Relaxed structures from a DFT study of these cases:
- Si on Ga's site with added H near the interface of Al2O3 on GaN(0001)
- Si on Ga's site near the interface of Al2O3 on GaN(0001)

They can include metastable forms and reference structures, such as a clean host or a free molecule. Learned potentials proposed many of the starting structures, and made any amorphous part.

A periodic cell (Al52Ga74H5N75O79Si), relaxed in r2SCAN:
286
Lattice="11.4785 0 0 -0.4415 11.47 0 -0.3313 -0.3754 23.6772" pbc="T T T"
N 7.866 5.499 0.038
N 0.796 10.096 0.033
N 8.746 2.46 0.103
N 2.531 4.007 0.092
N 10.958 4.792 0.118
N 4.757 6.267 0.15
N 6.969 8.558 0.143
N 6.545 0.179 0.222
N 0.342 1.694 0.182
N 1.692 7.068 0.242
N 3.911 9.372 0.181
N 10.051 7.835 0.284
N 9.154 10.89 0.278
Ga 5.164 1.487 0.667
Ga 2.165 2.195 0.698
Ga 7.363 3.739 0.666
Ga 4.321 4.477 0.743
Ga 2.55 10.631 0.734
Ga 8.306 0.738 0.84
Ga 10.48 3.015 0.755
Ga 1.229 5.25 0.791
Ga 9.583 6.008 0.792
Ga 6.56 6.755 0.758
Ga 3.494 7.577 0.798
Ga 0.349 8.364 0.818
Ga 5.678 9.835 0.811
Ga 10.967 11.345 0.781
Ga 8.69 9.085 0.874
N 5.201 1.457 2.66
N 2.126 2.216 2.667
N 10.515 2.987 2.71
N 7.41 3.743 2.67
N 4.324 4.505 2.707
N 1.241 5.278 2.734
N 9.625 6.028 2.744
N 6.545 6.802 2.721
N 3.456 7.577 2.74
N 2.557 10.639 2.701
N 10.965 11.393 2.727
N 8.3 0.708 2.77
N 0.369 8.346 2.757
N 8.736 9.105 2.798
N 5.666 9.872 2.751
Ga 3.448 0.955 3.331
Ga 0.368 1.717 3.344
Ga 5.656 3.231 3.325
Ga 2.565 3.991 3.345
Ga 7.854 5.514 3.348
Ga 4.78 6.287 3.344
Ga 6.522 0.201 3.359
Ga 8.742 2.5 3.36
Ga 10.955 4.763 3.37
Ga 1.692 7.059 3.37
Ga 10.071 7.817 3.368
Ga 6.97 8.583 3.391
Ga 3.888 9.373 3.351
Ga 0.811 10.133 3.379
Ga 9.191 10.901 3.38
N 6.539 0.204 5.313
N 3.448 0.967 5.293
N 0.371 1.724 5.305
N 8.762 2.492 5.321
N 5.665 3.248 5.291
N 2.565 4.005 5.306
N 10.962 4.769 5.326
N 7.87 5.539 5.303
N 4.786 6.31 5.3
N 1.693 7.062 5.32
N 10.08 7.829 5.32
N 6.987 8.61 5.338
N 3.894 9.382 5.305
N 0.809 10.139 5.326
N 9.203 10.906 5.33
Ga 5.21 1.473 5.943
Ga 7.429 3.762 5.943
Ga 4.336 4.524 5.92
Ga 9.633 6.044 5.946
Ga 6.555 6.817 5.941
Ga 3.464 7.592 5.922
Ga 0.369 8.346 5.93
Ga 2.578 10.659 5.944
Ga -0.071 -0.05 5.962
Ga 8.309 0.705 5.953
Ga 2.127 2.23 5.966
Ga 10.53 2.987 5.971
Ga 1.247 5.277 5.958
Ga 8.767 9.117 5.95
Ga 5.66 9.892 5.952
N -0.053 -0.047 7.919
N 8.321 0.698 7.91
N 5.205 1.484 7.893
N 2.124 2.244 7.934
N 10.546 2.984 7.937
N 7.445 3.774 7.895
N 4.335 4.546 7.868
N 1.241 5.285 7.928
N 9.641 6.052 7.902
N 6.575 6.844 7.888
N 3.467 7.609 7.873
N 0.383 8.351 7.877
N 8.799 9.123 7.906
N 5.666 9.906 7.905
N 2.58 10.673 7.895
Ga 8.763 2.484 8.535
Ga 5.664 3.272 8.496
Ga 4.802 6.335 8.481
Ga 1.714 7.08 8.477
Ga 10.105 7.823 8.517
Ga 7.018 8.643 8.511
Ga 3.894 9.396 8.528
Ga 0.827 10.138 8.504
Ga 6.539 0.232 8.551
Ga 3.45 0.977 8.578
Ga 0.381 1.708 8.625
Ga 2.592 4.024 8.551
Ga 10.937 4.78 8.571
Ga 7.878 5.561 8.551
Ga 9.226 10.912 8.564
N 5.664 3.304 10.418
N 4.805 6.376 10.405
N 7.069 8.694 10.448
N 6.516 0.277 10.501
N 3.408 0.979 10.537
N 8.766 2.488 10.473
N 2.605 4.069 10.524
N 10.912 4.778 10.544
N 7.876 5.589 10.514
N 1.658 7.147 10.459
N 10.259 7.828 10.493
N 3.884 9.414 10.475
N 0.825 9.996 10.461
N 9.265 10.917 10.515
N 0.388 1.664 10.632
Si 0.428 8.337 10.96
Ga 10.501 2.959 11.144
Ga 7.427 3.767 11.053
Ga 4.409 4.605 11.07
Ga 1.224 5.31 11.053
Ga 6.554 6.903 11.08
Ga 3.505 7.631 11.093
Ga 8.857 9.143 11.108
Ga 5.684 9.942 11.055
Ga 8.313 0.703 11.165
Ga 5.179 1.565 11.166
Ga 2.15 2.291 11.236
Ga 2.57 10.657 11.2
Ga -0.027 -0.171 11.286
Ga 9.603 6.05 11.299
H 0.555 8.333 12.398
H 8.36 0.631 12.698
O 6.646 7.409 12.839
O 4.838 1.995 12.918
O 7.333 3.413 12.875
O 4.793 4.806 12.902
O 1.016 5.191 12.881
O 3.864 7.475 12.89
O 9.191 8.961 12.925
O 5.365 9.96 12.864
O 1.844 2.61 13.071
O 10.376 3.053 13.062
O 9.079 6.137 13.123
O -0.161 10.775 13.075
O 2.591 10.928 13.077
Al 5.622 3.351 13.742
Al 8.208 7.707 13.7
Al 0.45 3.676 13.836
Al 5.318 8.344 13.816
Al 8.724 2.906 13.88
Al 4.196 10.835 13.906
Al 4.013 6.036 13.957
Al 10.666 9.349 14.114
Al 0.82 6.376 14.205
O 0.206 7.925 14.221
Al 1.609 -0.093 14.32
Al 2.807 2.579 14.592
O 8.619 1.331 14.739
O -0.361 5.145 14.883
O 2.466 6.102 14.864
O 6.942 8.641 14.871
O 4.223 9.386 14.948
O 5.474 0.452 14.995
O 0.3 1.029 15.008
O 4.13 3.72 15.012
Al 9.254 5.706 14.959
O 5.103 6.865 15.032
O 2.97 0.924 15.229
O 6.606 2.952 15.236
O 8.928 3.979 15.214
O 9.33 7.53 15.192
O 9.463 10.248 15.224
Al 10.107 0.525 15.362
O 1.341 3.267 15.433
O 0.807 10.091 15.443
Al 6.979 1.15 15.574
O 7.438 5.859 15.744
Al 7.967 9.619 15.959
Al 6.488 7.312 16.141
Al 7.423 4.159 16.351
Al 4.447 0.849 16.483
O 7.253 11.095 16.531
Al 0.594 1.964 16.623
Al 2.396 6.448 16.596
Al 4.008 9.131 16.638
Al -0.218 4.96 16.666
Al 4.358 3.984 16.765
O 2.506 8.2 16.843
O 10.326 1.305 16.907
Al 0.976 9.215 16.899
O 9.696 5.779 17.005
O 0.755 6.295 17.018
Al 9.543 7.567 17.05
O 6.11 1.405 17.194
O 7.907 8.302 17.164
O 3.805 2.389 17.279
O 5.261 8.02 17.341
O 5.92 4.472 17.446
O 10.773 8.83 17.405
O 3.919 10.741 17.426
O -0.138 3.451 17.546
O 3.277 5.222 17.497
O 8.492 3.755 17.81
Al 9.587 2.415 18.042
Al 7.136 0.354 18.062
O 1.501 1.376 18.092
O 1.558 9.861 18.519
Al 9.045 5.309 18.717
O 8.474 1.161 18.774
Al 3.283 2.32 18.962
O 9.681 7.204 19.019
Al 5.051 7.664 19.065
Al 10.268 9.27 19.092
Al 1.513 -0.016 19.213
O 5.884 10.761 19.213
O 2.101 3.659 19.349
Al 5.88 4.623 19.259
Al 4.062 10.643 19.331
O -0.638 10.988 19.302
Al 0.285 3.427 19.425
Al 2.919 5.301 19.403
O 3.732 8.802 19.431
O 8.68 10.096 19.354
O 10.694 4.925 19.484
O 4.644 6.008 19.499
O 1.68 6.633 19.5
O 3.382 0.609 19.596
O 10.554 2.145 19.554
Al 9.843 0.455 19.679
O 4.776 3.26 19.699
O 7.533 5.189 19.73
Al 1.928 8.437 19.661
Al -0.196 6.646 19.803
Al 7.101 9.663 19.836
O 6.486 8.072 19.931
O 0.101 8.485 20.077
O 1.561 -0.265 21.145
O 0.53 3.595 21.336
O 3.033 5.113 21.32
O 3.968 10.626 21.314
O 9.306 0.608 21.415
O 6.723 2.072 21.351
O 5.808 4.754 21.532
O 2.026 8.662 21.48
O 3.394 2.275 21.575
Al 5.228 2.922 21.566
O 8.959 3.846 21.588
O 10.787 6.312 21.558
O 7.227 9.751 21.615
Al 3.157 0.454 21.672
Al 7.605 5.125 21.657
O 8.02 6.917 21.729
O 10.023 9.259 21.747
O 4.825 7.648 21.751
Al 0.462 9.599 21.758
Al 8.346 2.119 21.886
Al 2.228 3.626 21.885
Al 10.604 4.516 21.907
Al 6.627 8.065 21.877
Al 4.478 5.894 21.952
Al 3.66 9.009 22
Al 9.632 7.521 22.131
Al 8.748 10.462 22.136
H -0.006 1.301 22.837
H 6.249 -0.221 22.877
H 1.355 6.718 22.899
N 3.097 0.512 23.653
N 5.264 2.867 23.652

A periodic cell (Al52Ga74H5N75O79Si), relaxed in r2SCAN:
286
Lattice="11.4785 0 0 -0.4415 11.47 0 -0.3313 -0.3754 23.6772" pbc="T T T"
N 7.849 5.499 0.041
N 0.784 10.09 0.039
N 8.728 2.461 0.117
N 2.515 4.008 0.07
N 10.942 4.787 0.126
N 6.527 0.174 0.236
N 0.324 1.691 0.193
N 4.738 6.266 0.178
N 6.95 8.556 0.155
N 3.893 9.365 0.188
N 1.673 7.063 0.254
N 10.031 7.835 0.297
N 9.143 10.896 0.284
Ga 5.147 1.486 0.674
Ga 2.148 2.198 0.699
Ga 7.342 3.742 0.682
Ga 2.535 10.629 0.745
Ga 10.463 3.011 0.776
Ga 4.3 4.467 0.753
Ga 1.214 5.242 0.8
Ga 9.563 6.005 0.807
Ga 6.546 6.752 0.78
Ga 3.47 7.575 0.823
Ga 0.331 8.359 0.835
Ga 5.656 9.829 0.831
Ga 10.955 11.34 0.8
Ga 8.287 0.735 0.857
Ga 8.671 9.089 0.888
N 5.175 1.445 2.665
N 2.101 2.204 2.671
N 10.489 2.975 2.726
N 7.385 3.733 2.682
N 4.296 4.491 2.716
N 1.216 5.262 2.743
N 6.522 6.789 2.74
N 2.532 10.624 2.709
N 10.941 11.377 2.741
N 8.276 0.695 2.783
N 9.6 6.016 2.756
N 3.428 7.564 2.758
N 0.343 8.331 2.769
N 8.71 9.094 2.809
N 5.639 9.856 2.768
Ga 3.422 0.938 3.343
Ga 5.629 3.216 3.339
Ga 6.495 0.187 3.373
Ga 0.343 1.701 3.359
Ga 8.713 2.487 3.378
Ga 2.538 3.976 3.362
Ga 10.929 4.753 3.392
Ga 7.831 5.501 3.374
Ga 4.753 6.273 3.363
Ga 1.663 7.043 3.39
Ga 10.045 7.804 3.39
Ga 6.947 8.57 3.416
Ga 3.859 9.358 3.377
Ga 0.785 10.115 3.398
Ga 9.166 10.885 3.404
N 6.504 0.18 5.323
N 3.414 0.934 5.303
N 0.335 1.695 5.316
N 8.725 2.469 5.335
N 5.635 3.223 5.301
N 2.531 3.98 5.322
N 10.926 4.751 5.348
N 7.842 5.518 5.329
N 4.751 6.288 5.317
N 1.655 7.036 5.335
N 10.049 7.806 5.337
N 3.858 9.353 5.328
N 0.772 10.107 5.339
N 6.96 8.586 5.361
N 9.167 10.877 5.352
Ga 4.306 4.498 5.933
Ga 11.375 -0.084 5.983
Ga 8.273 0.679 5.971
Ga 5.174 1.446 5.957
Ga 2.093 2.196 5.975
Ga 10.495 2.963 5.981
Ga 7.395 3.739 5.968
Ga 1.213 5.255 5.985
Ga 9.603 6.033 5.988
Ga 6.519 6.794 5.965
Ga 3.42 7.562 5.953
Ga 0.333 8.317 5.967
Ga 8.741 9.085 5.994
Ga 5.627 9.868 5.97
Ga 2.533 10.626 5.973
N -0.098 -0.096 7.933
N 8.274 0.667 7.924
N 5.16 1.448 7.905
N 2.085 2.19 7.937
N 10.501 2.95 7.942
N 7.404 3.746 7.921
N 4.306 4.509 7.877
N 9.607 6.043 7.949
N 6.528 6.813 7.911
N 3.408 7.565 7.902
N 0.345 8.308 7.905
N 5.628 9.877 7.917
N 2.516 10.619 7.92
N 1.202 5.248 7.954
N 8.773 9.077 7.952
Ga 5.623 3.23 8.52
Ga 2.561 3.972 8.534
Ga 4.751 6.301 8.502
Ga 6.978 8.613 8.534
Ga 3.852 9.356 8.539
Ga 6.494 0.201 8.572
Ga 3.409 0.914 8.589
Ga 0.331 1.662 8.617
Ga 8.722 2.449 8.551
Ga 10.889 4.743 8.584
Ga 7.839 5.539 8.578
Ga 1.651 7.049 8.553
Ga 10.108 7.804 8.64
Ga 0.761 10.073 8.579
Ga 9.177 10.879 8.584
N 4.744 6.335 10.424
N 6.462 0.255 10.524
N 3.372 0.883 10.542
N 8.722 2.45 10.489
N 5.619 3.251 10.453
N 2.585 3.973 10.494
N 7.834 5.566 10.544
N 1.604 7.038 10.54
N 7.014 8.661 10.468
N 3.853 9.369 10.468
N 0.723 9.941 10.526
N 9.19 10.889 10.53
N 0.323 1.612 10.611
N 10.853 4.729 10.559
N 10.283 7.817 10.628
Ga 1.193 5.197 10.987
Ga 10.46 2.913 11.144
Ga 7.391 3.737 11.058
Ga 4.36 4.564 11.068
Ga 6.487 6.874 11.083
Ga 3.43 7.612 11.118
Ga 8.822 9.098 11.105
Ga 5.626 9.918 11.072
Ga 8.256 0.668 11.192
Ga 5.101 1.514 11.19
Ga 2.105 2.189 11.164
Ga 2.486 10.534 11.23
Ga 9.582 6.068 11.302
Ga -0.535 11.245 11.276
Si 0.567 8.279 11.373
H 1.829 8.741 12.159
H 8.3 0.611 12.726
O 1.104 4.984 12.822
O 7.306 3.348 12.877
O 4.787 4.785 12.906
O 6.545 7.379 12.852
O 3.896 7.492 12.898
O 9.016 8.964 12.942
O 5.292 10.013 12.881
O 4.693 1.977 12.983
O 1.834 2.404 12.993
O 0.076 7.712 13.009
O 10.403 2.984 13.088
O 9.009 6.13 13.147
O -0.265 10.646 13.072
O 2.531 10.889 13.094
Al 8.097 7.658 13.672
Al 5.605 3.328 13.751
Al 0.551 3.526 13.764
Al 5.265 8.404 13.811
Al 8.731 2.908 13.889
Al 4.037 6.056 13.915
Al 0.819 6.344 13.899
Al 4.13 10.931 13.966
Al 10.498 9.184 14.082
Al 1.106 11.063 14.298
Al 2.939 2.341 14.408
O 2.412 6.199 14.721
O 8.663 1.343 14.764
O -0.279 5.255 14.847
Al 9.349 5.747 14.919
O 6.931 8.627 14.861
O 5.565 0.484 15.006
O 4.125 3.615 14.983
O 4.237 9.444 14.981
O 5.044 6.85 15.101
O 9.628 7.645 15.104
O 0.446 0.718 15.201
O 3.106 0.714 15.207
O 6.649 2.989 15.229
O 8.959 4.039 15.175
O 0.667 9.499 15.178
O 9.417 10.267 15.22
O 1.423 3.088 15.293
Al 10.16 0.519 15.382
Al 7.037 1.191 15.598
O 7.524 5.968 15.665
Al 7.934 9.653 15.937
Al 6.475 7.33 16.139
Al 7.446 4.242 16.281
Al 4.515 0.86 16.502
Al 2.463 6.532 16.457
Al 0.681 2.018 16.611
Al -0.116 5.175 16.647
O 7.248 11.105 16.57
Al 4.315 3.975 16.712
Al 4.084 9.198 16.674
O 10.359 1.555 16.795
O 0.747 6.693 16.811
O 2.639 8.23 16.832
Al 0.931 8.916 16.85
O 9.744 5.852 16.962
Al 9.572 7.63 17.035
O 7.935 8.293 17.089
O 6.158 1.465 17.214
O 3.817 2.38 17.283
O 5.898 4.539 17.359
O 3.179 5.224 17.392
O 5.328 8.085 17.366
O 10.711 8.923 17.429
O 0.138 3.658 17.48
O 3.999 10.782 17.481
O 8.497 3.845 17.763
Al 9.518 2.464 18.014
Al 7.131 0.371 18.085
O 1.523 1.409 18.113
O 1.516 9.81 18.433
O 8.497 1.184 18.742
Al 9.049 5.374 18.701
Al 3.292 2.319 18.968
O 9.663 7.222 19.01
Al 5.056 7.689 19.072
Al 10.27 9.342 19.108
Al 1.539 -0.04 19.161
Al 5.875 4.641 19.188
O 5.909 10.807 19.274
O -0.633 11.054 19.286
Al 0.318 3.499 19.355
O 2.147 3.684 19.375
O 10.699 4.977 19.435
Al 2.907 5.338 19.371
O 4.627 6.017 19.4
O 1.638 6.649 19.436
O 3.732 8.825 19.436
O 8.681 10.139 19.377
Al 4.097 10.661 19.379
O 10.558 2.234 19.457
O 3.385 0.596 19.598
Al 1.922 8.456 19.642
Al 9.868 0.53 19.683
O 4.81 3.267 19.673
O 7.517 5.209 19.704
Al -0.229 6.682 19.831
O 6.485 8.101 19.946
Al 7.113 9.689 19.874
O 0.086 8.513 20.081
O 1.572 -0.294 21.123
O 6.724 2.086 21.346
O 0.52 3.633 21.3
O 3.027 5.158 21.304
O 3.968 10.625 21.335
O 9.326 0.649 21.413
O 3.393 2.286 21.548
O 5.788 4.778 21.536
O 2.022 8.641 21.468
Al 5.23 2.941 21.552
O 8.949 3.862 21.58
O 10.763 6.321 21.564
O 7.234 9.763 21.644
Al 3.146 0.457 21.674
Al 7.585 5.135 21.651
O 8.006 6.924 21.73
O 4.816 7.642 21.745
Al 2.223 3.65 21.85
O 10.016 9.27 21.754
Al 0.463 9.592 21.77
Al 8.335 2.141 21.91
Al 10.595 4.519 21.922
Al 6.617 8.074 21.895
Al 4.463 5.899 21.997
Al 3.647 9.002 22.01
Al 9.611 7.533 22.15
Al 8.756 10.489 22.142
H -0.032 1.297 22.849
H 6.232 -0.233 22.892
H 1.342 6.715 22.911
N 3.079 0.513 23.65
N 5.249 2.867 23.651

A periodic cell (Al52Ga74H5N75O79Si, charge +2), relaxed in r2SCAN:
286
Lattice="11.4785 0 0 -0.4415 11.47 0 -0.3313 -0.3754 23.6772" pbc="T T T"
N 7.858 5.495 0.045
N 0.793 10.086 0.046
N 8.737 2.456 0.127
N 2.525 4.002 0.071
N 10.952 4.781 0.136
N 6.536 0.168 0.239
N 0.333 1.684 0.2
N 4.746 6.263 0.184
N 6.957 8.552 0.158
N 3.899 9.36 0.194
N 1.681 7.058 0.259
N 10.04 7.831 0.305
N 9.152 10.89 0.296
Ga 5.157 1.48 0.672
Ga 2.156 2.193 0.701
Ga 7.35 3.737 0.682
Ga 2.543 10.625 0.749
Ga 10.473 3.003 0.781
Ga 4.309 4.462 0.753
Ga 1.226 5.236 0.802
Ga 9.572 6 0.81
Ga 6.554 6.748 0.781
Ga 3.477 7.57 0.827
Ga 0.34 8.353 0.838
Ga 5.663 9.824 0.832
Ga 10.964 11.334 0.806
Ga 8.294 0.729 0.861
Ga 8.678 9.084 0.893
N 5.182 1.433 2.667
N 2.11 2.193 2.677
N 10.5 2.963 2.733
N 7.391 3.722 2.683
N 4.304 4.48 2.719
N 1.226 5.253 2.748
N 6.529 6.779 2.743
N 2.539 10.613 2.716
N 8.283 0.683 2.79
N 9.608 6.005 2.761
N 3.435 7.555 2.766
N 0.352 8.32 2.777
N 8.718 9.084 2.818
N 5.644 9.846 2.771
N 10.951 11.365 2.751
Ga 3.431 0.927 3.34
Ga 5.636 3.204 3.333
Ga 6.502 0.176 3.368
Ga 0.352 1.687 3.359
Ga 8.721 2.477 3.37
Ga 2.547 3.966 3.358
Ga 10.94 4.741 3.385
Ga 7.836 5.489 3.365
Ga 4.761 6.262 3.358
Ga 1.672 7.031 3.389
Ga 10.053 7.792 3.384
Ga 6.951 8.559 3.409
Ga 3.867 9.348 3.375
Ga 0.795 10.103 3.398
Ga 9.176 10.875 3.401
N 6.511 0.164 5.325
N 3.422 0.915 5.31
N 0.345 1.672 5.328
N 8.732 2.454 5.332
N 5.639 3.204 5.301
N 2.537 3.966 5.325
N 10.938 4.734 5.348
N 7.845 5.499 5.325
N 4.756 6.273 5.32
N 1.663 7.021 5.346
N 10.057 7.787 5.343
N 3.865 9.339 5.337
N 6.962 8.571 5.36
N 0.783 10.087 5.351
N 9.181 10.863 5.361
Ga 5.182 1.429 5.948
Ga 4.315 4.481 5.92
Ga 3.431 7.548 5.946
Ga 8.279 0.666 5.953
Ga 2.106 2.182 5.962
Ga 10.501 2.945 5.963
Ga 7.4 3.72 5.953
Ga 1.221 5.239 5.976
Ga 9.605 6.006 5.962
Ga 6.526 6.777 5.951
Ga 0.341 8.299 5.956
Ga 8.741 9.068 5.966
Ga 5.633 9.854 5.963
Ga 2.543 10.61 5.97
Ga 10.948 11.363 5.984
N 8.282 0.648 7.915
N 5.166 1.423 7.907
N 2.101 2.175 7.933
N 10.509 2.929 7.932
N 7.408 3.718 7.914
N 4.314 4.489 7.872
N 9.604 6.005 7.933
N 6.535 6.791 7.907
N 3.418 7.551 7.913
N 0.343 8.281 7.923
N 8.767 9.054 7.933
N 5.633 9.859 7.924
N 2.524 10.596 7.942
N 1.211 5.237 7.969
N -0.513 11.335 7.97
Ga 8.73 2.428 8.532
Ga 5.627 3.207 8.504
Ga 2.574 3.956 8.52
Ga 4.763 6.275 8.481
Ga 1.669 7.032 8.535
Ga 6.978 8.589 8.515
Ga 3.867 9.339 8.538
Ga 9.171 10.852 8.54
Ga 6.505 0.185 8.561
Ga 3.418 0.9 8.581
Ga 0.348 1.657 8.578
Ga 10.895 4.719 8.562
Ga 7.836 5.506 8.556
Ga 10.076 7.766 8.564
Ga 0.792 10.027 8.575
N 5.617 3.224 10.442
N 4.755 6.307 10.412
N 6.48 0.237 10.524
N 8.735 2.424 10.477
N 2.592 3.966 10.487
N 10.864 4.708 10.546
N 7.822 5.525 10.533
N 7.019 8.637 10.459
N 3.853 9.353 10.487
N 9.202 10.849 10.495
N 3.371 0.865 10.552
N 0.346 1.6 10.58
N 1.6 7.075 10.581
N 10.214 7.751 10.58
N 0.767 9.817 10.662
Ga 7.387 3.694 11.045
Ga 1.204 5.184 10.972
Ga 10.466 2.892 11.13
Ga 4.37 4.537 11.062
Ga 6.498 6.846 11.071
Ga 3.481 7.578 11.087
Ga 8.796 9.087 11.102
Ga 5.645 9.902 11.061
Ga -0.512 11.242 11.095
Ga 8.274 0.652 11.181
Ga 5.119 1.497 11.186
Ga 2.117 2.191 11.165
Si 0.344 8.152 11.212
Ga 2.542 10.554 11.247
Ga 9.547 5.981 11.286
H 8.391 0.565 12.714
O 1.098 5.002 12.803
O 6.571 7.372 12.835
O 7.308 3.321 12.866
O 4.787 4.776 12.9
O 3.877 7.513 12.884
O 0.307 7.851 12.896
O 9.1 8.95 12.938
O 5.333 10.003 12.873
O 4.7 1.95 12.973
O 1.828 2.412 12.99
O -0.302 10.857 13.042
O 10.407 2.969 13.075
O 9.072 6.15 13.139
O 2.537 10.78 13.136
H 11.16 0.145 13.436
Al 5.601 3.311 13.748
Al 8.118 7.654 13.664
Al 0.537 3.553 13.761
Al 5.292 8.391 13.81
Al 8.731 2.905 13.89
Al 4.048 6.061 13.897
Al 0.867 6.38 13.861
Al 4.187 10.901 13.954
Al 10.465 9.159 14.213
Al 2.911 2.365 14.425
Al 1.231 11.106 14.458
O 2.431 6.208 14.708
O 8.649 1.347 14.781
O -0.24 5.3 14.834
O 6.962 8.629 14.84
Al 9.382 5.75 14.932
O 5.527 0.509 15.023
O 4.123 3.596 14.983
O 4.293 9.444 14.987
O 5.071 6.856 15.065
O 9.686 7.666 15.096
O 0.37 0.706 15.183
O 3.037 0.716 15.226
O 6.655 3.002 15.222
O 8.98 4.044 15.16
O 0.635 9.513 15.166
O 9.396 10.289 15.224
O 1.399 3.082 15.28
Al 10.086 0.538 15.515
Al 7.015 1.212 15.611
O 7.552 5.984 15.622
Al 7.913 9.656 15.953
Al 6.487 7.323 16.132
Al 7.455 4.261 16.267
Al 2.488 6.556 16.445
Al 4.508 0.87 16.539
Al 0.669 2.07 16.644
O 7.271 11.132 16.578
Al 4.318 3.983 16.716
Al -0.082 5.221 16.652
Al 4.109 9.206 16.685
O 10.352 1.619 16.841
O 0.759 6.769 16.785
O 2.655 8.258 16.781
O 9.762 5.863 16.93
Al 0.924 8.865 16.865
Al 9.572 7.632 17.087
O 7.934 8.282 17.072
O 6.16 1.473 17.224
O 3.814 2.388 17.293
O 5.907 4.562 17.342
O 3.177 5.236 17.369
O 5.339 8.072 17.355
O 10.693 8.952 17.422
O 0.197 3.709 17.479
O 4.004 10.788 17.48
O 8.496 3.874 17.752
Al 7.133 0.385 18.108
O 1.51 1.393 18.082
Al 9.486 2.494 18.068
O 1.508 9.796 18.42
Al 9.052 5.385 18.712
O 8.493 1.201 18.772
Al 3.344 2.338 19.009
O 9.66 7.213 18.987
Al 1.553 -0.036 19.148
Al 5.067 7.689 19.074
Al 10.286 9.38 19.114
Al 5.889 4.653 19.189
O 5.913 10.804 19.274
O -0.625 11.079 19.288
Al 0.337 3.521 19.364
O 2.171 3.685 19.374
O 10.706 4.99 19.416
Al 2.912 5.348 19.383
O 4.632 6.016 19.385
O 1.638 6.652 19.419
O 3.733 8.824 19.412
O 8.685 10.151 19.36
Al 4.102 10.658 19.394
O 10.564 2.263 19.468
O 3.389 0.596 19.58
Al 1.924 8.458 19.648
Al 9.881 0.55 19.703
O 4.846 3.266 19.668
O 7.527 5.214 19.706
Al -0.228 6.687 19.839
O 6.496 8.106 19.941
Al 7.125 9.694 19.883
O 0.083 8.512 20.071
O 1.583 -0.299 21.116
O 6.739 2.081 21.348
O 0.534 3.655 21.295
O 3.037 5.164 21.303
O 3.968 10.619 21.33
O 9.342 0.651 21.425
O 3.404 2.287 21.526
O 5.796 4.781 21.536
O 2.025 8.637 21.467
Al 5.251 2.942 21.566
O 8.959 3.863 21.583
O 10.761 6.321 21.562
O 7.247 9.765 21.648
Al 3.149 0.456 21.682
Al 7.595 5.137 21.663
O 8.014 6.926 21.731
O 4.822 7.643 21.738
O 10.026 9.273 21.754
Al 0.472 9.596 21.78
Al 8.346 2.143 21.922
Al 2.234 3.654 21.854
Al 10.603 4.519 21.937
Al 6.625 8.075 21.899
Al 4.472 5.9 22.005
Al 3.65 8.998 22.019
Al 9.616 7.536 22.16
Al 8.768 10.491 22.156
H 6.245 -0.238 22.895
H -0.024 1.287 22.856
H 1.351 6.711 22.916
N 3.087 0.51 23.651
N 5.258 2.862 23.65
